Within r²SCAN on HSE06 geometries, F on O's site next to interstitial H in monoclinic ZrO2 (P21/c) (charge +1, spin 1/2, on the O site with 3 Zr at a mean 2.09 Å, about C1 symmetry, nucleus: Zr with 7 O at 2.08 to 2.25 Å, 3.25 Å from the atom with the most spin) (remark: not checked against measurements; this charge is never the stable one) is found to have a ⁹¹Zr quadrupole coupling constant C_Q of -14.9 MHz.